First-principles data

HSE06+SOC gives holes in SrCaSb (No. 139) a S at carrier concentration 1e+18 cm⁻³ and T = 900 K of -311 uV/K, a S at carrier concentration 1e+19 cm⁻³ and T = 900 K of -175 uV/K, a S at carrier concentration 1e+20 cm⁻³ and T = 900 K of 304 uV/K and a S at carrier concentration 1e+21 cm⁻³ and T = 900 K of 150 uV/K. HSE06+SOC predicts that holes in LuCuO2 (No. 194) has a S at carrier concentration 1e+18 cm⁻³ and T = 900 K of 868 uV/K, a S at carrier concentration 1e+19 cm⁻³ and T = 900 K of 670 uV/K, a S at carrier concentration 1e+20 cm⁻³ and T = 900 K of 472 uV/K and a S at carrier concentration 1e+21 cm⁻³ and T = 900 K of 272 uV/K. r2SCAN+SOC gives holes in Lu4Zr3O12 (No. 2) (remark: The holes are so heavy that they may hop rather than move in bands, which the calculation assumes) a S at carrier concentration 1e+18 cm⁻³ and T = 900 K of 877 uV/K, a S at carrier concentration 1e+19 cm⁻³ and T = 900 K of 679 uV/K, a S at carrier concentration 1e+20 cm⁻³ and T = 900 K of 480 uV/K and a S at carrier concentration 1e+21 cm⁻³ and T = 900 K of 283 uV/K. hybrid DFT (HSE06) predicts that electrons in Li3PrBi2 (P-3m1) has a S at carrier concentration 1e+18 cm⁻³ and T = 900 K of -4 uV/K, a S at carrier concentration 1e+19 cm⁻³ and T = 900 K of -16 uV/K, a S at carrier concentration 1e+20 cm⁻³ and T = 900 K of -111 uV/K and a S at carrier concentration 1e+21 cm⁻³ and T = 900 K of -108 uV/K. HSE06+SOC gives holes in Ag2SiS3 (No. 9) a S at carrier concentration 1e+18 cm⁻³ and T = 900 K of 801 uV/K, a S at carrier concentration 1e+19 cm⁻³ and T = 900 K of 602 uV/K, a S at carrier concentration 1e+20 cm⁻³ and T = 900 K of 404 uV/K and a S at carrier concentration 1e+21 cm⁻³ and T = 900 K of 204 uV/K. r2SCAN+SOC gives electrons in Sb2AsSe2 (No. 12) (remark: The undoped crystal's own electrons and holes change the coefficient by 10 μV/K or more up to 10¹⁸ per cm³ at 300 K, up to 10¹⁹ at 600 K and up to 10²⁰ at 900 K, and the second set's often at heavier doping and lower temperature too. Those values hang on the gap, and on giving electrons and holes the same relaxation time. r2SCAN usually makes a gap too narrow. HSE06 gives these bands a gap of 0.29 eV) a S at carrier concentration 1e+18 cm⁻³ and T = 900 K of -84 uV/K, a S at carrier concentration 1e+19 cm⁻³ and T = 900 K of -118 uV/K, a S at carrier concentration 1e+20 cm⁻³ and T = 900 K of -164 uV/K and a S at carrier concentration 1e+21 cm⁻³ and T = 900 K of -74 uV/K. HSE06+SOC gives electrons in Ba2InO3Br (No. 129) a S at carrier concentration 1e+18 cm⁻³ and T = 900 K of -519 uV/K, a S at carrier concentration 1e+19 cm⁻³ and T = 900 K of -324 uV/K and a S at carrier concentration 1e+20 cm⁻³ and T = 900 K of -151 uV/K. r2SCAN+SOC gives holes in Sr5As2P6 (No. 12) (remark: The undoped crystal's own electrons and holes change the coefficient by 10 μV/K or more up to 10¹⁸ per cm³ at 900 K, and the second set's often at heavier doping and lower temperature too. Those values hang on the gap, and on giving electrons and holes the same relaxation time. r2SCAN usually makes a gap too narrow. HSE06 gives these bands a gap of 1.70 eV) a S at carrier concentration 1e+18 cm⁻³ and T = 900 K of 701 uV/K, a S at carrier concentration 1e+19 cm⁻³ and T = 900 K of 519 uV/K, a S at carrier concentration 1e+20 cm⁻³ and T = 900 K of 324 uV/K and a S at carrier concentration 1e+21 cm⁻³ and T = 900 K of 148 uV/K. r2SCAN+SOC predicts that electrons in Ge3SiO8 (No. 154) has a S at carrier concentration 1e+18 cm⁻³ and T = 900 K of -539 uV/K, a S at carrier concentration 1e+19 cm⁻³ and T = 900 K of -342 uV/K and a S at carrier concentration 1e+20 cm⁻³ and T = 900 K of -160 uV/K. HSE06+SOC gives holes in cubic cadmium(II) fluoride a S at carrier concentration 1e+18 cm⁻³ and T = 900 K of 908 uV/K, a S at carrier concentration 1e+19 cm⁻³ and T = 900 K of 710 uV/K, a S at carrier concentration 1e+20 cm⁻³ and T = 900 K of 512 uV/K and a S at carrier concentration 1e+21 cm⁻³ and T = 900 K of 314 uV/K. r2SCAN+SOC predicts that holes in orthorhombic perovskite sodium tantalum oxide (No. 62) has a S at carrier concentration 1e+18 cm⁻³ and T = 900 K of 911 uV/K, a S at carrier concentration 1e+19 cm⁻³ and T = 900 K of 713 uV/K, a S at carrier concentration 1e+20 cm⁻³ and T = 900 K of 514 uV/K and a S at carrier concentration 1e+21 cm⁻³ and T = 900 K of 315 uV/K. r2SCAN+SOC predicts that holes in InGaTe3 (No. 9) (remark: The undoped crystal's own electrons and holes change the coefficient by 10 μV/K or more up to 10¹⁸ per cm³ at 900 K, and the second set's often at heavier doping and lower temperature too. Those values hang on the gap, and on giving electrons and holes the same relaxation time. r2SCAN usually makes a gap too narrow. HSE06 gives these bands a gap of 1.18 eV) has a S at carrier concentration 1e+18 cm⁻³ and T = 900 K of 352 uV/K, a S at carrier concentration 1e+19 cm⁻³ and T = 900 K of 391 uV/K, a S at carrier concentration 1e+20 cm⁻³ and T = 900 K of 217 uV/K and a S at carrier concentration 1e+21 cm⁻³ and T = 900 K of 90 uV/K. r2SCAN+SOC gives electrons in CuScTiS4 (No. 74) (remark: The undoped crystal's own electrons and holes change the coefficient by 10 μV/K or more up to 10²⁰ per cm³ at 300 K, up to 10²⁰ at 600 K and up to 10²¹ at 900 K, and the second set's often at heavier doping and lower temperature too. Those values, of which some even have their sign reversed, hang on the overlap, and on giving electrons and holes the same relaxation time. r2SCAN can close a real gap. HSE06 gives these bands a gap of 0.34 eV) a S at carrier concentration 1e+18 cm⁻³ and T = 900 K of 38 uV/K, a S at carrier concentration 1e+19 cm⁻³ and T = 900 K of 33 uV/K, a S at carrier concentration 1e+20 cm⁻³ and T = 900 K of -12 uV/K and a S at carrier concentration 1e+21 cm⁻³ and T = 900 K of -108 uV/K. HSE06+SOC gives electrons in YbMg2Sb2 (No. 164) a S at carrier concentration 1e+18 cm⁻³ and T = 900 K of -456 uV/K, a S at carrier concentration 1e+19 cm⁻³ and T = 900 K of -418 uV/K, a S at carrier concentration 1e+20 cm⁻³ and T = 900 K of -234 uV/K and a S at carrier concentration 1e+21 cm⁻³ and T = 900 K of -82 uV/K. r2SCAN+SOC gives electrons in LiH4IO6·H2O (No. 2) a S at carrier concentration 1e+18 cm⁻³ and T = 900 K of -612 uV/K, a S at carrier concentration 1e+19 cm⁻³ and T = 900 K of -414 uV/K, a S at carrier concentration 1e+20 cm⁻³ and T = 900 K of -223 uV/K and a S at carrier concentration 1e+21 cm⁻³ and T = 900 K of -67 uV/K. HSE06+SOC gives electrons in Cu2ZnSiTeS3 (No. 8) a S at carrier concentration 1e+18 cm⁻³ and T = 900 K of -533 uV/K, a S at carrier concentration 1e+19 cm⁻³ and T = 900 K of -340 uV/K and a S at carrier concentration 1e+20 cm⁻³ and T = 900 K of -180 uV/K.